First-principles data

We ran r2SCAN meta-GGA on RuNb$_{4}$S$_{8}$ [P6$_{3}$/mmc, No. 194] and found that its mean imaginary dielectric constant ε₂ due to interband transitions at wavelengths of 800 to 2500 nm is 13.
When the 121Sb Mössbauer parameters of In$_{2}$Sb$_{2}$O$_{5}$Cl$_{2}$ [P$\bar{1}$, No. 2] is calculated with r2SCAN+rVV10, the average isomer shift relative to InSb is -3.22 mm/s.
When RuPd3In4 [P4/mmm] is calculated with r2SCAN meta-GGA, the unscreened plasma frequency is 5.19 eV, the RMS Fermi velocity is 7.61 ×10⁵ m/s, the bulk resistivity × electron mean free path is 14.4 ×10⁻¹⁶ Ω m², the ħω_p,min is 4.12 eV, the Drude plasma energy (maximum over directions) is 5.65 eV and the resistivity–mean free path product along the best axis is 12.1 ×10⁻¹⁶ Ω m².
When Rb2MnCr2Se6 [C2/m] is calculated with r2SCAN+rVV10, the electron occupation of the 4p subshell per selenium atom is 4.7 and the Se 4p-band center vs. VBM (occupied states) is -2.74 eV.
We ran r2SCAN meta-GGA on Y$_{5}$Fe$_{2}$Cu [I4/mcm, No. 140] and found that its Y-4d N(E$_{F}$) per eV per Y atom is 0.82, its Fe-3d N(E$_{F}$) per eV per Fe atom is 0.69 and its Cu-3d N(E$_{F}$) per eV per Cu atom is 0.062.
When Y$_{3}$BiO$_{3}$ [C2/m, No. 12] is calculated with r2SCAN meta-GGA, the ΔH$_{f}$ is -3.1 eV per atom.
We ran r2SCAN meta-GGA on Ti6GeC3 [P21/m] and found that its unscreened plasma frequency is 2.12 eV, its RMS Fermi velocity is 1.98 ×10⁵ m/s, its bulk resistivity × electron mean free path is 24.2 ×10⁻¹⁶ Ω m², its ħω_p,min is 1.49 eV, its Drude plasma energy (maximum over directions) is 2.76 eV and its resistivity–mean free path product along the best axis is 15.7 ×10⁻¹⁶ Ω m².
We ran r2SCAN+rVV10 on CsBiSnTe3 [P21/m] and found that its electron effective mass along b is 0.13 m₀, its electron mass in a direction 5° away from the perpendicular to the b–c plane is 1.1 m₀ and its effective electron mass at 5° to the c direction is 2.2 m₀.